Simulation summary

formula, case, method, remark, C_Q(¹¹⁵In) [MHz]
InGaZnO4 in the amorphous phase, "In atom (bonded to 4 O; to 5 O without the defect; 2.45 Å from the defect) at an O vacancy holding one H (charge -1; as H on metal; the missing O was bonded to 3 In and 1 Zn; nearest metals In at 2.1 Å, Zn at 2.3 Å, In at 2.5 Å, In at 2.8 Å and Ga at 3.0 Å)", HSE06 on r2SCAN geometries, "such values missed their lab check, which had only other elements; a learned potential made the glass; it may ionize in a larger cell; metals trap two of the electrons, and in HSE06 such forms are almost never as stable as charge +1; includes a lasting rearrangement of the glass", -268